{"compound": "TaMoN", "space_group": "P4/nmm", "system": "Pt_Mo, site fraction 1/8", "method": "DFT (PBEsol)", "density of states within about 0.4 eV of the Fermi level [states/eV per atom]": 0.370}
{"compound": "In5GaP6", "space_group": "C2", "method": "DFT (PBEsol)", "bulk modulus [GPa]": 69}